We ran rev-vdW-DF2 on Ir(cyclo[C(CHCH3)CHCHCHCH])* → Ir* + cyclo[C(CHCH3)CHCHCHCH]* on Al/Ir-terminated IrAl(110) (remark: this method missed its lab check; a much lower path may exist) and found that its intrinsic activation energy of the surface step, from the adsorbed reactant is 1.45 eV.
We ran harmonic transition-state theory on r²SCAN+rVV10//rev-vdW-DF2 on the reaction of adsorbed Al(C2H5)3Cl with adsorbed TiCl3 to give adsorbed Al(C2H5)2Cl and adsorbed Ti(C2H5)Cl3 on Al-terminated γ-TiAl(110) (remark: the same calculation in rev-vdW-DF2 missed its lab check on barriers; the barrier may be too low, as DFT didn't follow the whole path; the slab's lower magnetic state isn't used) and found that its log10 of the backward rate constant in site⁻¹ s⁻¹ at 300 °C and unit coverages is 2.3.
We ran HSE06 on an aluminum–sulfur defect pair (Al_{Si}–S_{Si}) in diamond cubic silicon (charge 0, spin 1/2, about Cs symmetry, nucleus: Si with 4 Si at 2.35 to 2.36 Å, 5.78 Å from the atom with the most spin) (remark: the isotropic part lacks core polarization) and found that its Fermi-contact hyperfine coupling a for silicon-29 is -28.0 MHz and its ²⁹Si anisotropic HFCC A_aniso (A∥ = A_iso + 2A_aniso) is -1.39 MHz.
We ran transition-state theory on PBEsol with r²SCAN+rVV10's prefactor on a single Pd adatom on bare GaN(10-10) (remark: the same calculation in r2SCAN+rVV10 missed its lab check on barriers) and found that its k_hop per path along the easiest direction (T = 25 °C) is 59000 s⁻¹, its k_hop per path along the easiest direction (T = 100 °C) is 1.9e+06 s⁻¹, its k_hop per path along the easiest direction (T = 250 °C) is 1e+08 s⁻¹ and its k_hop per path along the easiest direction (T = 400 °C) is 9.4e+08 s⁻¹.
When a hydrogen–oxygen defect pair (H_{i}–O_{i}) in α-quartz silicon dioxide in P3_221, trigonal (q = +1, point group C1) is calculated with r²SCAN, the H···O distance from the defect H atom to the nearest acceptor it points toward is 1.631 Å, the oxygen–hydrogen bond distance in the defect center is 1.001 Å and the total spin magnetic moment is 0 μ_B.
When one triplet O2 molecule in hydrogenated amorphous silicon carbonitride (SiCN:H) with 39% H (modelled as Si36N22C28H54) (at one cell's bottleneck, centred 2.02 Å from the nearest atom of the undisturbed glass, closest contact O to H 2.09 Å, at the transition state) is calculated with r²SCAN+rVV10 (remark: the glass is a bond-switching model; the search can miss sites where the gas takes an electron or reacts), the ω_harm of the guest (highest mode, fixed host) is 1590 1/cm, the 2nd highest harmonic frequency of the guest (host atoms fixed) is 200 1/cm, the 3rd highest harmonic frequency of the guest (host atoms fixed) is 190 1/cm, the 4th highest harmonic frequency of the guest (host atoms fixed) is 130 1/cm and the 5th highest harmonic frequency of the guest (host atoms fixed) is 120 1/cm.
We ran RPBE//rev-vdW-DF2 on *NH2N → *NH2 + *N over Ir(111) (remark: not checked against measurements) and found that its energy of reaction with all species adsorbed separately is -0.88 eV.
We ran B2GP-PLYP-D3(BJ)//ωB97X-D3(BJ) on the gas-phase dissociative ionization e⁻ + SiFClI2 → SiFClI⁺ + I + 2 e⁻ (remark: not checked against measurements) and found that its thermochemical threshold at 0 K is 10.85 eV.
When one impact of a neutral 6.8 eV Xe atom on clean (111)-oriented platinum surface (θ_i = 30° from the normal, impact parameters b_1 = 1.75 Å and b_2 = 1.50 Å (both top-layer Pt), T_s = 0 K, depth = 0 at the topmost host atom, negative above) is calculated with r²SCAN molecular dynamics (remark: one trajectory, not a mean), the instantaneous penetration depth of the projectile at 1.3 fs is -4.41 Å, the instantaneous penetration depth of the projectile at 24 fs is -3.78 Å, the instantaneous penetration depth of the projectile at 44.4 fs is -3.21 Å, the instantaneous penetration depth of the projectile at 64.9 fs is -2.65 Å, the instantaneous penetration depth of the projectile at 86.4 fs is -2.11 Å and the instantaneous penetration depth of the projectile at 96.3 fs is -1.92 Å.
When the reaction Zr* + 4 F* + 2 HCOOH(g) → Zr vacancy + ZrF2(HCOO)2(g) + 2 HF(g) at a top Zr atom (originally bonded to 6 F) on β-phase ZrF4(100) (1.54 nm² surface cell) is calculated with r²SCAN+rVV10 (remark: this method missed its lab check on which materials etch), the overall reaction energy, normalized per atom removed is 3.83 eV.
We ran rev-vdW-DF2 on AlHI* → AlH* + I* on the Al-terminated Al3Ti(110) surface (remark: this method puts whole depositions too far uphill) and found that its energy of reaction with all species adsorbed separately is 0.16 eV.
We ran HSE06 on a vacancy–vacancy defect pair (V_{O}–V_{O}) in hexagonal lanthana in P-3m1, trigonal (charge +1, spin 1/2, on the O site with 6 La at a mean 2.73 Å and the O site with 4 La at a mean 2.39 Å, about Cs symmetry, nucleus: La with 6 O at 2.35 to 2.62 Å, 4.02 Å from the atom with the most spin) and found that its spin-up minus spin-down electron count in the atom's Voronoi cell is 0.136 electrons, its local s-channel spin population (PAW-sphere projection) is 0.003 electrons, its N_p↑ − N_p↓ in the atom's PAW sphere is 0.005 electrons, its integrated d spin density inside the atomic PAW sphere is 0.043 electrons and its atomic f spin population ρ_f (PAW sphere) is 0.004 electrons.